Computed values

crystal & space group & theory & remark & energy of formation [eV/atom] \\
\hline
Pd$_{3}$Ag$_{4}$ & Immm & MS-PBEl & doubtful: it includes the strain energy of another functional's geometry & -0.03 \\
Co$_{3}$NiAg$_{2}$Al$_{15}$ & Cm & MACE-MPA-0 (machine-learned potential) & - & -0.13 \\